First-principles data

r²SCAN predicts that TiCo6Al [P4/mmm] has a spectral width of the indefinite-permittivity range of 0.00 eV and an average interband dielectric loss factor ε″ over the 800–2500 nm band of 49.
r²SCAN predicts that Hf2TaZn6 [P6/mmm] has an absolute value of eQV_zz/h at the tantalum nucleus of 2986 MHz, a highest ν_NQR(Ta) of 640 MHz, an EFG tensor eigenvalue Vzz for Zn of 4.60 ×10²¹ V/m², an EFG asymmetry parameter η at the Zn site of 0.10, an absolute value of eQV_zz/h at the zinc nucleus of 13.6 MHz and a highest ν_NQR(Zn) of 4.06 MHz.
r²SCAN predicts that Sc2MgZrRh4 [R-3m] (remark: metallic, and in good metals electrons carry most of the heat) has a ratio of bulk modulus to shear modulus of 2.35, a vl of 5.53 km/s, a transverse sound velocity of 2.88 km/s, an average speed of sound of 3.22 km/s, a θD of 378 K and a minimum lattice contribution to the thermal conductivity of 0.97 W/m·K.
HSE predicts that NaLiPr2Te4 [P2/m] (remark: 4f levels left out) has a theoretical band gap Eg of 1.53 eV.
r²SCAN+rVV10 gives C26H31NO4 [P1] an average Bader volume of C of 9.0 Å^3, an average Bader volume of H of 6.4 Å^3, an average Bader volume of O of 14.6 Å^3 and an average Bader volume of N of 10.4 Å^3.
r²SCAN predicts that PrScSi [I4/mmm] has a site-projected moment m(Pr), neglecting 4f moments of 0.25 μB, a site-projected moment m(Sc), neglecting 4f moments of 0.23 μB and a site-projected moment m(Si), neglecting 4f moments of -0.05 μB.
r²SCAN+rVV10 gives RhSnTe4 [C2/m] a plasma frequency of 2.58 eV, a Fermi-surface rms average of vF of 3.84 ×10⁵ m/s, a ρ·λ of 31.1 ×10⁻¹⁶ Ω m², a lowest plasma frequency ωp of 1.87 eV, a largest principal value of ωp of 3.38 eV and a ρ0λ along the best axis of 19.1 ×10⁻¹⁶ Ω m².
r²SCAN predicts that Mg6AgIn [P-6m2] has a bulk modulus of 48 GPa.